Indium diffusion via vacancies in ruthenium aluminide in Pm3̄m, No. 221 (on the Al sublattice, in a pair with one Al vacancy) was studied in RPBE on r2SCAN geometries (remark: not checked against measurements; a structure wasn't relaxed in its final electronic state; the vacancy wasn't relaxed in its final electronic state; in the lowest pair an atom of Ru has filled the Al vacancy and left its own site empty), where its vacancy–solute binding energy, positive for attraction equals 0.44 eV.